Calculated properties

- SiO₂/Si(110) interface, Si atom (bonded to 4 O at 1.59 to 1.62 Å; 3.4 Å from the defect's centre; 2.4 Å into the amorphous SiO2 from the interface) at interstitial H (charge -1; 0.1 Å into the Si from the interface) in a stack: HSE06 ΔSCF (remark: atoms' shifts narrowly missed their lab check; one small model of the interface; the frozen core made Si's shifts 12% too large in test molecules) core-level Si 2p binding-energy shift (relative to the same atom without the defect) -0.86 eV